Pr<sub>3</sub>Sn [#221] was studied in DFT-r2SCAN, where its ΔH<sub>f</sub> equals -0.5 eV atom⁻¹.